Computed values

Within HISS, monoclinic WMoTa$_2$Si$_2$C$_6$ in Cm (-1.2% isotropic strain within the (001) plane) is found to have a theoretical energy gap of 0.00 eV.

Within HSE06, orthorhombic Mo$_2$Nb$_4$Si$_3$Ge in Immm is found to have a theoretical energy gap of 0.00 eV.

Within MVS, rhombohedral BN (boron nitride) in R3m is found to have a m$_e$* of 0.47 m_e.

Within r²SCAN+rVV10, orthorhombic AuCu$_5$Co$_4$Hf$_6$ in Amm2 (uniaxial strain ε = -1.6% along [001]) is found to have a DOS near E$_F$ (about ±0.4 eV) of 0.694 states/eV per atom, a strain energy of 1.981 meV per atom and a longitudinal stress in uniaxial tension (+) or compression (−) of -2.307 GPa.

trigonal Zn$_2$Pb$_2$SSe$_3$ in P3m1 was studied in HSE06, where its mean atomic volume equals 29.3 Å^3/atom.

B1 yttrium nitride (+0.8% isotropic strain within the (110) plane) was studied in SOGGA, where its strain energy equals 2.056 meV per atom and its average of the two in-plane principal stresses (tension taken as positive) equals 2.999 GPa.

tetragonal Bi$_3$Ag$_4$Ca$_4$Sb in I4mm was studied in HSE06, where its theoretical energy gap equals 0.00 eV.

Within MACE-MPA-0 (machine-learned potential), HfSn3S7Se in R3m (-0.8% biaxial strain in the (0001) plane) is found to have a mean atomic volume of 24.2 Å^3/atom.

Within rVV10, monoclinic C$_5$FeSe$_5$ in C2/c is found to have a mean atomic volume of 24.3 Å^3/atom.

trigonal TaHf$_2$Cu$_6$As$_6$ in P$\bar{3}$1m (+3% isotropic strain within the (11$\bar{2}$0) plane) was studied in r²SCAN, where its lattice parameter a equals 6.833 Å, its lattice constant c equals 6.570 Å, its D$_{calc}$ equals 8.820 g/cm^3, its ⟨d$_{NN}$⟩ equals 2.480 Å, its minimum first-shell coordination distance d$_{min}$ of As equals 2.416 Å and its d$_{max}$ from As to its first coordination shell equals 2.774 Å.

hexagonal Pt$_2$Ni$_7$ in P$\bar{6}$2m was studied in PBEsol, where its mean atomic volume equals 11.8 Å^3/atom.

Within rev-vdW-DF2, tetragonal AlNi$_5$Se$_2$ in I4/mmm (+2.25% isotropic strain within the (001) plane) is found to have a mean atomic volume of 14.8 Å^3/atom.